compound & case & functional & remark & oxygen K-edge photoabsorption onset (defined by σ reaching 0.25 Mb) [eV] & intensity-weighted mean energy of the O K-edge absorption (528–548 eV) [eV] & energy position of peak 1 of 5 in the O K-edge X-ray absorption near-edge structure [eV] & O K-edge absorption peak energy (2nd of 5 peaks) [eV] & O K-edge XANES peak position (peak 3 of 5) [eV] & O K-edge XAS peak position (4th of 5 peaks) [eV] \\
\hline
amorphous InGaZnO4 (cooled at 3 K/ps) & O atom (neighbours In at 2.06 Å (which has 6 O), In at 2.07 Å (5 O), In at 2.09 Å (5 O)), defect-free, quenched sample 2, 1 eV broadening, energy scale calibrated to ZnO's measured peak & r2SCAN with a full core hole & such values missed their lab check; a learned potential made the glass & 531.45 & 538.41 & 532.8 & 535.0 & 538.4 & 542.2 \\